Computed values

When caesium hexachlororuthenate(IV) (Fm-3m, No. 225) is calculated with GGA-PBE, the calculated band gap is 0.00 eV.
When an ultrathin sheet of CrTaSe4 (+0.8% uniaxial strain along the shortest lattice vector) is calculated with optB88-vdW, the net spin moment is 0.44 Bohr magnetons per atom.